DFT results

At the DFT-PBEsol level, MnCaB₄C₄ in P4/m shows a density of 3.192 g/cm³, a mean distance to the nearest neighbour of 1.736 Å, a lattice constant a of 5.304 Å, a lattice constant c of 3.445 Å and a mean distance from the Mn site to its 16 nearest neighbours of 2.647 Å.
At the DFT-PBE level, In2GaN3 in P3m1 shows a density of 6.447 g/cm³, a mean distance to the nearest neighbour of 2.071 Å, a lattice constant a of 3.455 Å, a lattice constant c of 8.508 Å and a mean distance from the N site to its 4 nearest neighbours of 2.121 Å.